GGA-PBEsol run on hafnium zirconium oxide HfZr2O6 [Immm, No. 71], at 3 GPa finished: calculated energy gap = 3.42 eV
r2SCAN+rVV10 run on PbSnAs2 [R3m] finished: calculated Eg^dir = 0.513 eV